Simulation summary

| compound | space group | case | theory | remark | result |
|---|---|---|---|---|---|
| rutile titanium dioxide | - | substitutional Cu on the Ti site, net spin 1 μB at charge -2 and 0 μB at charge -3 | HISS | depends on the cell's size | mass-weighted displacement ΔQ between charge states -2 and -3 1.87 amu^½ Å; largest single-atom relaxation between charge states -2 and -3 0.19 Å |
| α-cristobalite SiO2(101) with 4.9 single silanols per nm² | - | band of the Si-O stretch of OH bonded to Si (mixed with the bend of OH bonded to Si; motion of the slab's own bonds; 5 modes per cell) at the reacting site before the step O-SiMe3* + ZrCl4 → O-ZrCl3* + SiMe3Cl (earlier: SiMe3(NMe2) binds at O-H and loses NMe2 as HNMe2), 1.6 nm² cell | rev-vdW-DF2 | not checked against measurements | out-of-plane IR intensity per cell 360 km/mol |
| orthorhombic (Pca2_1) ZrO₂(111) ferroelectric capacitor with Co(0001) electrodes at zero bias | - | 6 cation planes thick, hcp Co strained to fit the film, abrupt single-domain model, polarization counted from cubic fluorite, at the interface that the polarization points toward | r²SCAN+rVV10 | not checked against measurements; an electrode reconstructed | film–electrode spacing, measured from the outermost cations to the first electrode plane 2.64 Å; interface-plane rumpling on the electrode side 0.29 Å; net Bader charge on the half of the electrode adjacent to the interface -0.15 e/nm²; mean magnetic moment in the electrode's first plane 1.79 μB; average Bader charge of the film's outermost O atoms -1.31 e; z(outermost O) − z(outermost cations) in the film (z pointing outward) 1.02 Å |
| β-Si3N4(0001) with 6.0 NH2 and 6.0 NH per nm² | - | etch step (*N)2(*NH)Si(SH) + HF(g) + H2O(g) → (*N)2SiF(SH) + *NH2 + H2O(g) (HF breaking the Si-N back bond (to *NH), with H2O as the proton's relay), 1.50 nm² cell | HSE06-D3(BJ)//r²SCAN+rVV10 | not checked against measurements; other bonds change too | reaction energy ΔE at the most favourable site found (isolated reactants to isolated products) 1.34 eV |
| 0.25 ML O(fcc)/Ir(111)-(2×2) | - | C atom (in C3CoNO4; bonded to O, and to O and Ir of the surface) of reacted Co(CO)3(NO) (split into C2CoNO3 (on Ir) and CO (on Ir and O)), coverage 0.98 per nm² | r²SCAN ΔSCF on r²SCAN+rVV10 geometries | its lab check passed, but had no case like this; other products may be lower | C 1s core-level binding energy relative to EF (calibrated against one experimental peak) 286.54 eV |
| Si(111):H (one H per top Si atom) after exchange of 5.2 H per nm² for Cl | - | one impact of a neutral 50 eV Ar atom, incident along the normal, on a line that passes 1.16 Å from Cl 2.0 Å above the top and 1.16 Å from Si 0.1 Å below the top, slab at 0 K, depths below the host's highest atom, negative above it | r²SCAN molecular dynamics | one trajectory, not a mean | instantaneous separation r between the projectile and its nearest neighbour at 23.3 fs 1.82 Å; instantaneous separation r between the projectile and its nearest neighbour at 28.7 fs 2.45 Å; instantaneous separation r between the projectile and its nearest neighbour at 77.5 fs 1.84 Å; instantaneous separation r between the projectile and its nearest neighbour at 195.4 fs 2.53 Å; instantaneous separation r between the projectile and its nearest neighbour at 332.3 fs 3.50 Å; instantaneous separation r between the projectile and its nearest neighbour at 443.6 fs 3.46 Å |
| H interstitial in amorphous In-Ga-Zn-O (In:Ga:Zn = 4:1:1) | - | mean over sites | DD-PBE0 + transition-state theory with r²SCAN prefactors | a learned potential made the glass; not checked against measurements | log10 proton hopping rate [s⁻¹], lowest-Ea jump to a neighboring O, charge +1, 100 °C 5.9; log10 proton hopping rate [s⁻¹], lowest-Ea jump to a neighboring O, charge +1, 250 °C 7.9; log10 proton hopping rate [s⁻¹], lowest-Ea jump to a neighboring O, charge +1, 400 °C 9.0 |
| gas-phase protolysis Mo((CH3)3CN)2Cl2 + HCOOH → Mo((CH3)3CN)2(HCOO)Cl + HCl | - | - | PW6B95-D3(BJ)//ωB97X-D3(BJ) | the same calculation in ωB97M-V missed its lab check on transition metals' reaction enthalpies | ΔHr(T = 298 K) 24.7 kJ mol⁻¹ |
| N adatom on single-layer 1T-ZrS₂ | - | - | rev-vdW-DF2 | the same calculation in r2SCAN+rVV10 missed its lab check on barriers; the adatom is metastable, as it's lower once it enters or rearranges the surface; it may sink or react before it hops | lowest-barrier direction's hop activation energy 1.230 eV |
| cleavage of H₂O* into OH* and H* on the (111) face of rhodium predosed with 2.5 Me-amd per square nanometre | - | 1.57 nm² cell, Me-amd: N,N'-dimethylacetamidinate | r²SCAN+rVV10//rev-vdW-DF2 | the same calculation in rev-vdW-DF2 missed its lab check on clean surfaces' barriers; the slab's lower magnetic state isn't used | forward activation barrier from the adsorbed reactant 0.81 eV; reverse reaction barrier with respect to separately adsorbed products 0.97 eV |
| 4H-silicon carbide | - | substitutional Er on the Si site, 4H polytype, quasi-cubic (k) Si site, charge +1, 2 unpaired electrons | r²SCAN + T-matrix | not checked against measurements; the defect's scattering is probably a little low; a charged defect's resonance can depend on the cell's size; leaves out scattering by the defect's spin or reorientation; rough, as its electronic state depends on the k-points; sensitive to a small gap between the defect's levels | lowest phonon scattering resonance frequency (sharp or broad) from phase-shift analysis 2.6 THz |
| a-InGaO (In:Ga = 1:5) | - | Ga atom (bonded to 4 O; 3.35 Å from the defect) at interstitial H (charge -1; as H on metal; nearest metals Ga at 1.5 Å, Ga at 2.7 Å, Ga at 2.9 Å, In at 3.2 Å and Ga at 3.3 Å) | r2SCAN | not checked against measurements; a learned potential made the glass; usually not the lowest form at this charge; includes a lasting rearrangement of the glass; without the cell's charged background, about 0.2 eV higher per unit of positive charge; with the core hole its sign may differ | initial-state ΔBE(Ga 1s) vs. the Ga mean in the defect-free film 0.32 eV; initial-state Ga 1s core-level binding energy shift relative to the same atom in the defect-free structure -0.06 eV |
| wurtzite beryllium oxide | - | substitutional Sc on the Be site | HSE06 | this method missed its lab check on levels | luminescence band width at 300 K for capture of a hole by the defect with charge 0 0.82 eV |
| aqueous cleavage of the Sn-O bond of Sn(OH)3-OIn(OH)2(H2O) (a cluster model of an oxide of In, Ga, Zn or Sn, such as IGZO or ITO) by oxalic acid | - | 3 further explicit waters, etchant at 1 mol/L, a path on which the metal first binds the new group | PBE0-D3(BJ)/SMD//B3LYP-D4 | this method missed its lab check; includes the metal's uptake of water; the metal may hold too few waters; forms with a further bridge, which can be much lower, were left out | reactant-complex free energy at 25 °C, referenced to the free reactants -46.0 kJ mol⁻¹; G(TS1) − G(separated reactants) for Sn–O formation at 25 °C -36.8 kJ mol⁻¹; ΔG(separated reactants → intermediate) at 25 °C, with the bond still intact and a new ligand other than water on the metal -95.3 kJ mol⁻¹; ΔG(TS2, Sn–O cleavage + H transfer) vs. separated reactants at 25 °C -24.3 kJ mol⁻¹; free energy of the product complex with respect to the isolated reactants at 25 °C -79.6 kJ mol⁻¹ |
| amorphous In-Ga-Zn-O (In:Ga:Zn = 1:4:1) | - | O atom (bonded to 2 Ga and 1 Zn; 2.94 Å from the defect) at interstitial H (charge +1; as a hydroxyl; nearest metals Ga at 2.3 Å, Ga at 2.6 Å, In at 2.7 Å, Zn at 3.0 Å and Ga at 3.2 Å) | LAK on r²SCAN geometries | such values missed their lab check; a learned potential made the glass | ¹⁷O NMR quadrupolar coupling parameter C_Q 5.82 MHz |
| glassy TeO₂ | - | reaction Te-O + HF → Te-F + H-O of one molecule with one Te-O bond, at one 1.89 Å bond picked for a low transition state, with the attacked Te bonded to 4 O, and the leaving O to 2 Te at an angle of 107° to the bond | transition-state theory on r²SCAN+rVV10 | not checked against measurements; a learned potential made the glass; may be several orders of magnitude too high; the highest of 3 saddles; rough, as the saddle's unstable mode wasn't resolved; no tunnelling or back reaction | log₁₀ of the elementary-step rate constant in s⁻¹ once the molecule has reached the bond, at 25 °C 3.5; lg r at 25 °C (reaction frequency r per bond in s⁻¹, gas uptake equilibrated at 1 bar) 3.5 |
| hydroxylated m-HfO₂(1̄11) (2.3 terminal OH and 2.3 μ-OH per nm²) | - | band of the skeletal bend at C bonded to Mo and O (mixed with the skeletal bend at Mo bonded to five C and O; skeletal bend at O bonded to C and Hf; the 4th highest in wavenumber of 4 such; one mode per cell) at the reacting site after the step Mo(CO)6 → Mo(CO)5* + CO, 1.3 nm² cell | rev-vdW-DF2 | not checked against measurements; the product may have lower forms | out-of-plane IR intensity per cell 0.1 km/mol |
| IrO₂/o-Hf₀.₅Zr₀.₅O₂/IrO₂ stack in short circuit ((001)-oriented Pca2_1 film, O-terminated (100) electrodes) | - | 8 cation planes thick, ordered alloy, rutile IrO2 strained to fit the film, abrupt single-domain model, polarization counted from cubic fluorite, with 1/2 O removed for each outermost cation at its top interface, polarized toward the top interface | r²SCAN+rVV10 | the same calculation in HSE06 missed its lab check; an electrode reconstructed; the film became distorted at an interface | electron barrier height for polarization directed away from the interface 3.65 eV; n-type Schottky barrier with polarisation pointing towards the interface 1.78 eV; depth of the valence-band maximum below the electrode Fermi level (P away from the interface) 0.95 eV; hole Schottky barrier height with polarization pointing toward the interface 2.82 eV |
| amorphous In-Ga-Zn-O (In:Ga:Zn = 2:1:2) | - | nearest metal to an H on metal at interstitial H (charge -1) | HSE06 ΔSCF on r²SCAN geometries | not checked against measurements; a learned potential made the glass; some sites aren't minima in HSE06; some sites include a lasting rearrangement of the glass; most sites probably have a lower form | 1σ scatter in ΔEB(In 3d) over 7 sites where the atom is In 0.21 eV |
| ordered Mg₀.₁₂₅Zn₀.₈₇₅Se | F4̄3m, #216 | substitutional Sr on the Zn site, an ordered alloy, on the 4b site with 4 Se neighbours at a mean 2.47 Å, with the pure elements as reservoirs | r²SCAN with HSE06 band edges | not converged with the cell's size; not checked against measurements | formation energy with the Fermi level at midgap -1.42 eV; ground-state defect charge for EF − EV = Eg/2 0.00 e |
| ZrSi₂ (zirconium disilicide) | Cmcm, #63 | migration of the Pd interstitial, axes c < a < b | PBEsol on r²SCAN geometries | not checked against measurements | migration energy in the (010) plane 2.42 eV; upper-bound activation energy for migration in three dimensions 5.19 eV; solution energy at the highest saddle point, relative to bulk Pd 2.27 eV |
| reactant complex of the gas-phase abstraction Cu(iPr-amd) + NH2 → Cu(CH3CH(CH3)NC(CH3)NC(CH3)CH3) + NH3 | - | doublet; iPr-amd: N,N'-diisopropylacetamidinate | ωB97X-D3(BJ) | - | molar entropy at 298 K and 1 bar referenced to the isolated reactants -143.9 J/(mol K); Cu–N bond length (additional bond between the reactants) 1.78 Å; Cu-N Mayer bond order (extra bond between the reactants) 1.07; N···N separation in the additional bonding interaction between the two reactants 3.58 Å; Mayer bond order for the extra N-N bond linking the two reactants 0.13; Hirshfeld fragment charge (first reactant) 0.24 e |
| Ge(110), with one H on each top Ge atom | - | etch step (*Ge)(*GeH)Ge(OH)2 + H2O(g) + NH3(g) → (*Ge)Ge(OH)3 + *GeH2 + NH3(g) (H2O breaking the Ge-Ge chain bond, with NH3 as the proton's relay; once the site has reacted with 1 H2O), 1.36 nm² cell | r²SCAN+rVV10 | - | Δμz per cell (TS − initial surface, z pointing out of the surface) 0.52 e Å; Hirshfeld partial charge on the reacting oxygen in the transition state -0.27 e; Hirshfeld partial charge on the reacting nitrogen in the transition state -0.15 e; change in outward dipole moment per cell after the reaction step and removal of any gaseous product, relative to the surface before the step 0.07 e Å |
| InGaZnO₄ (amorphous, 6.9 surface OH per nm²) | - | N atom (bonded to 2 C and Zr, and to Ga of the surface; N-C 1.47 to 1.48 Å, N-Zr 2.26 Å, N-surface Ga 2.07 Å) of intact adsorbed ZrCp(NMe2)3, coverage 0.86 per nm² | PBEsol ΔSCF on r²SCAN+rVV10 geometries | not checked against measurements; one small patch, and a learned potential made the glass; the surface is metastable, as it has a lower form; at best metastable, as a reacted form is lower | N 1s chemical shift relative to N bonded to 2 C and Zr in gaseous cyclopentadienyltris(dimethylamido)zirconium, averaged over 3 such atoms 0.88 eV |
| Sb atom inserted into amorphous NbN | - | relaxed from the largest voids, mean over sites | r2SCAN | this method missed its lab check; a learned potential made the glass; other atoms move most in some hops; an estimate, as the glass settled further at some sites; the glass settled further at some sites; single hops understate the barrier to diffusion | dissolution energy at the saddle point of the lowest-barrier hop, relative to bulk Sb 4.11 eV |
| InAs (indium arsenide) | - | substitutional Br on the As site, charge +2 | PBEsol | the host's gap nearly or wholly closes in this functional | k_stretch(Br–In) for the 4 nearest In atoms 0.4 eV/Å² |
| Si₂H₆ on β-Ga₂O₃(010) with a fluorinated surface of 2.9 terminal and 8.7 bridging F per nm² | - | coverage 0.73 per nm², intact | r²SCAN+rVV10 | the surface is metastable, as it has a lower form; at best metastable, as a reacted form is lower in r2SCAN+rVV10 | shortest H-Ga bond length between adsorbate and surface 1.80 Å; largest Δd(Si-H) on adsorption 0.040 Å; largest change in Si–Si bond distance upon adsorption 0.012 Å |
| bare θ-TaN(0001), ending in Ta | - | ordered monolayer of the thiol C12H26S (R-SH → RS* + ½ H2, R = dodecyl), 3.84 molecules per nm², 2 per cell | r²SCAN+rVV10 on rev-vdW-DF2 geometries | this kind of calculation missed its lab check; such changes were mostly too negative | ΔΦ -2.00 eV |
| AlN (aluminum nitride) | - | complex formed by substitutional Ca on the Al site and substitutional Ti on the Al site, charge +1, spin 1/2, about C1 symmetry, nucleus: N with 4 Al at 1.85 to 1.90 Å, 2.79 Å from the atom with the most spin | HSE06 | - | a_iso(¹⁴N) 3.37 MHz; ¹⁴N dipolar HFCC A_dip (A∥ = A_iso + 2A_dip) 3.05 MHz; e²Qq/h (¹⁴N) 0.09 MHz; Voronoi atomic spin population ρ 0.052 electrons; s-orbital spin population in the atom's PAW sphere 0.002 electrons; spin-up minus spin-down p occupation in the atom's PAW sphere 0.039 electrons |
| GaAs | F-43m | Al on Ga's site at the As core of the 30° Shockley partial, Burgers vector 1/6⟨112⟩, line along ⟨110⟩, glide plane (111), core structure: glide set, with its core atoms paired along the line, one defect per 16.0 Å of line | r2SCAN | - | Al nearest-neighbour distance at the dislocation core (q = 0) 2.43 Å; Loewdin partial charge of the aluminum atom at the dislocation core, for overall defect charge 0 0.37 e; core-centre distance of the minimum-energy site, charge 0 3.2 Å; excess Voronoi volume of its most stable site in the clean dislocation core, for charge state 0 5.7 % |
| [Cr(H₂PO₄)(H₂O)₅]²⁺ + H₂PO₄⁻ = [Cr(H₂PO₄)₂(H₂O)₄]⁺ + H₂O (aqueous) | - | ligand, in any protonation state: phosphate | LC-ωPBE-D3(BJ)/SMD//B3LYP-D4 with no outer waters | the same calculation in ωB97M-V/SMD missed its lab check; the method's mean absolute error on like measurements is 10.4 log units | log10 K_assoc at T = 25 °C 11.8 |
| gaseous InCl(NEtMe) | - | name: chloro(ethylmethylamido)indium | G0W0@ωB97X-D3(BJ)//ωB97X-D3(BJ) | not checked against measurements | binding energy of occupied level 19, counted from the highest, with levels of like energy grouped 19.6 eV; binding energy of occupied level 20, counted from the highest, with levels of like energy grouped 20.0 eV; binding energy of occupied level 21, counted from the highest, with levels of like energy grouped 22.0 eV; binding energy of occupied level 22, counted from the highest, with levels of like energy grouped 22.8 eV; binding energy of occupied level 23, counted from the highest, with levels of like energy grouped 23.8 eV; binding energy of occupied level 24, counted from the highest, with levels of like energy grouped 24.1 eV |